Calculated properties

Calculations on LaCoBC (space group P4/nmm, #129) with PET-OMat-S (machine-learned potential) yield an isotropic shear modulus μ (Hill approximation) of 51.20 GPa, an E_Hill of 135.1 GPa, a single-crystal elastic constant C11 of 199.8 GPa, a single-crystal elastic constant C12 of 102.2 GPa, a single-crystal elastic constant C13 of 80.20 GPa and a single-crystal elastic constant C33 of 196.2 GPa.
With SevenNet-l3i5 (machine-learned potential), we obtain for ordered NaInAs₀.₂₅P₀.₇₅ (space group P1, #1) an isotropic shear modulus μ (Hill approximation) of 11.60 GPa, an E_Hill of 30.18 GPa, a frequency of the highest optical mode at Γ in the computed cell of 248.0 1/cm, an enthalpy of mixing ΔH_mix from the C2/m end members NaInP and NaInAs of -2.061 meV atom⁻¹, a Poisson's ratio (Voigt–Reuss–Hill average) of 0.301 and a vL (polycrystal) of 3.295 km s⁻¹.